First-principles data

Crystal, Space group, Case, Method, Remark, Surface energy [J/m2]
GaAl3BAs5, R3m, "(11-20) facet, 3.9 Å film", HSEsol, doubtful: it includes the strain energy of another functional's geometry, 0.6